With r²SCAN, we obtain for Mg15In4Al [P4/mmm] a reflectivity for light of wavelength 450 nm of 83 %, a reflectivity for light of wavelength 550 nm of 81 %, a reflectivity for light of wavelength 633 nm of 84 % and a reflectivity for light of wavelength 650 nm of 84 %.